Computed values

With RPBE//r2SCAN+rVV10, we obtain for the reaction SiH2(g) + H* → SiH3* (insertion in a surface bond) at a surface Si atom on Si(110) surface with H termination (1.25 nm² cell) (remark: not checked against measurements; a structure isn't fully relaxed) an adsorption energy of the reactant before it reacts (negative values mean binding) of -0.64 eV and a reaction energy ΔE, separated reactants → product of -2.28 eV.